optB88-vdW//r2SCAN+rVV10 gives the reaction [C5H9O2]* + Mo(CO)6 → [C5H9O2]Mo(CO)5* + CO at a full inhibitor layer of pivalic acid (bound by tBuCOOH + OH* → C5H9O2* + H2O; 3.6 per nm²), less one molecule per cell, on amorphous Al$_2$O$_3$ with 7.2 OH/nm² (1.11 nm² surface unit cell) (remark: not checked against measurements; one patch of a glass that a learned potential made; the slab has a lower form) a transition-state energy (relative to the separated reactants) of 0.99 eV, an activation barrier (from the adsorbed state) of 1.69 eV, a reaction energy (from the separated reactants to the adsorbed products) of 0.50 eV and a reaction energy (from the separated reactants to the separated products) of 0.96 eV. PBEsol ΔSCF on r2SCAN+rVV10 geometries predicts that a Sc atom (bonded to 11 C, and to O of the surface) of intact adsorbed ScCp3 on α-cristobalite SiO2(101) with 4.9 single silanols per nm² (coverage 0.61 per nm²) (remark: not checked against measurements; partly dissociated, with a bond stretched by over 18%; less sure for a transition metal in a compound) has a core-level Sc 2p3/2 binding-energy shift (relative to Sc bonded to 15 C in gaseous ScCp3) of -0.76 eV. binary-encounter-Bethe (BEB) theory on Hartree-Fock orbitals with an ωB97M-V threshold gives gaseous Zr(NEtMe)2 (name: bis(ethylmethylamido)zirconium) (remark: not checked against measurements; Hartree-Fock's electronic state may differ from DFT's; a ground state's spin is unsure; spin-contaminated) an electron-impact ionization rate coefficient (Maxwellian electrons, kT = 2 eV) of 2.9e-15 m³/s, an electron-impact ionization rate coefficient (Maxwellian electrons, kT = 3 eV) of 1.2e-14 m³/s, an electron-impact ionization rate coefficient (Maxwellian electrons, kT = 5 eV) of 5.1e-14 m³/s and an electron-impact ionization rate coefficient (Maxwellian electrons, kT = 10 eV) of 2.1e-13 m³/s. DFT (PBEsol) gives an In$_{\mathrm{Si}}$ center in β-SiC (charge state -1) (remark: from a small supercell, whose images affect the defect strongly) a distance from In to C (the 4 nearest C) of 2.11 Å and a stretching force constant between In and C (the 4 nearest C) of 10.5 eV/Å². ωB97M-V//PBE0-D3(BJ) predicts that the gas-phase reaction Zr(NEtMe)(OMe)3 → Zr(NEtMe)(OMe)2 + OMe (remark: not checked against measurements) has a bond dissociation enthalpy at 298 K of 465.0 kJ/mol, a Gibbs energy of reaction at 298 K and 1 bar of 413 kJ/mol, a Gibbs energy of reaction at 500 K and 1 bar of 375 kJ/mol and a Gibbs energy of reaction at 700 K and 1 bar of 336 kJ/mol. RPBE//rev-vdW-DF2 gives the reaction SiHCl2* → SiHCl* + Cl* on Mo(321) (remark: not checked against measurements) a reaction energy (each species adsorbed separately) of -1.23 eV. PBEsol on rescaled r2SCAN geometries gives a free-standing (110) nanofilm (thickness 0.67 nm) of Rh (Fm$\bar{3}$m) (5-layer slab at 300 K, current in the [001] direction) (remark: not checked against measurements; functionals differ widely on its moments) a ballistic conductance per width (Fermi level shifted by -0.2 eV) of 12.9 G₀/nm, a ballistic conductance per width (Fermi level shifted by -0.1 eV) of 14.3 G₀/nm, a ballistic conductance per width (Fermi level shifted by +0.1 eV) of 13.5 G₀/nm and a ballistic conductance per width (Fermi level shifted by +0.2 eV) of 15.1 G₀/nm. HSE06 hybrid DFT gives F_O in amorphous In-Ga oxide (In:Ga = 1:2) (E$_F$ at CBM, vs. ½F$_2$ and ½O$_2$, original O-site coordination: 1 Ga (1.84 Å) + 2 In (2.11, 2.19 Å)) (remark: a learned potential made the glass; not checked against measurements; one site in one model) a formation energy (charge +1) of -0.33 eV and a formation energy (charge -1) of 0.17 eV. PBE0-D3(BJ)//ωB97X-D3(BJ) gives the SiCl$_2$⁻/SiCl$_2$(thf) DEA channel (gas phase, intact THF as the neutral fragment) (thf: tetrahydrofuran) (remark: not checked against measurements) a thermochemical threshold energy at 0 K of -0.49 eV. r2SCAN+rVV10//rev-vdW-DF2 gives the step in which adsorbed CH$_3$C(O)O and adsorbed O react to give adsorbed CH$_2$C(O)O and adsorbed OH on Co(0001) (remark: the same calculation in rev-vdW-DF2 missed its lab check) an activation barrier from the separately adsorbed reactants of 0.94 eV. LAK on r2SCAN geometries predicts that a Ga atom (bonded to 5 O; 2.54 Å from the defect) at an O vacancy holding two H (charge +2; as one H on metal and a hydroxyl; the missing O was bonded to 1 Ga and 3 Zn; nearest metals Ga at 1.7 Å, Zn at 2.1 Å, Zn at 2.2 Å, Zn at 2.7 Å and Ga at 3.0 Å) in amorphous In-Ga-Zn oxide (In:Ga:Zn = 1:3:2) (remark: such values missed their lab check; a learned potential made the glass; includes a lasting rearrangement of the glass) has a quadrupole coupling C_Q of ⁷¹Ga of 19.0 MHz. CCSD(T)//ωB97X-D3(BJ) gives the gas-phase electron-impact dissociative ionization e + InFBr → InBr⁺ + F + 2e (remark: not checked against measurements) a thermochemical threshold energy at 0 K of 11.98 eV. HSE06 hybrid DFT gives tetragonal (P42/nmc) ZrO$_2$:Ba with Ba at a cation-site fraction of 3.12% and compensating V_O at an O-site fraction of 1.56% (unstressed, disorder represented by a single Zr$_{31}$BaO$_{63}$ quasirandom cell) (remark: not checked against measurements; the tetragonal cell is distorted, and is tetragonal only on average) a computed band gap (counting any defect levels) of 5.55 eV. r2SCAN-D4//ωB97X-D3(BJ) predicts that the gas-phase ion-pair formation e⁻ + Ni(CO)3(OH2) → Ni(CO)2(OH2)⁻ (as loosely held pieces) + CO⁺ + e⁻ (remark: not checked against measurements; the double hybrid and the other functionals disagree) has a thermochemical threshold energy at 0 K of 14.68 eV. optB88-vdW//rev-vdW-DF2 predicts that CH$_3$C(CH$_2$)CCH* on mixed Ru/Si-terminated RuSi(110) (CsCl structure) (remark: the same calculation in rev-vdW-DF2 missed its lab check on binding energies) has a harmonic free energy of adsorption at 10 Pa (200 °C) of -0.78 eV, a harmonic free energy of adsorption at 10 Pa (300 °C) of -0.47 eV and a harmonic free energy of adsorption at 10 Pa (400 °C) of -0.15 eV. ωB97M-V//r2SCAN+rVV10 predicts that SiMe3(NHSiMe3) adsorbed on bare Si(100), with buckled dimers (p(2×2)) (molecular adsorbate, areal density 0.85 nm⁻²) (remark: the same calculation in r2SCAN+rVV10 missed its lab check; at best metastable, as a reacted form is lower in r2SCAN+rVV10) has an adsorption energy (negative if bound) of -1.29 eV.